1. diamond cubic silicon, substitutional tin complexed with substitutional zinc, charge -1, spin 1/2, about C3v symmetry, nucleus: Si with 4 Si at 2.35 to 2.36 Å, 7.67 Å from the atom with the most spin, mean of 3 alike: HSE06 (remark: the isotropic part lacks core polarization) isotropic ²⁹Si hyperfine coupling a -9.13 MHz, axial ²⁹Si hyperfine coupling b (A∥ = a + 2b) -1.77 MHz